DFT results

monoclinic HfO2 [P21/c], F on O's site next to La on Hf's site, charge 0, on the O site with 3 Hf at 2.04 to 2.14 Å, atom: Hf with 6 O at 2.05 to 2.16 Å and 1 F at 2.17 Å, 2.2 Å from the defect | r2SCAN meta-GGA | ground-state Bader charge of Hf: 2.66 e | defect-induced change in the Bader charge on hafnium: 0.01 e